Calculated properties

At the DFT (PBE) level, WAu (Pm3̄m) (remark: doubtful: the cell and its end members may not have kept one structure) shows an enthalpy of mixing ΔH_mix with respect to pure Im3̄m tungsten and Im3̄m gold of 786.3 meV per atom.

At the WC level, W₅Au₃ (Im3̄m) (remark: doubtful: it includes the strain energy of another functional's geometry) shows an enthalpy of mixing ΔH_mix with respect to pure Im3̄m tungsten and Im3̄m gold of 599.4 meV per atom.

At the DFT-LDA level, W₃Au (Fm3̄m) (remark: doubtful: it includes the strain energy of another functional's geometry) shows an enthalpy of mixing ΔH_mix with respect to pure Im3̄m tungsten and Im3̄m gold of 524.0 meV per atom.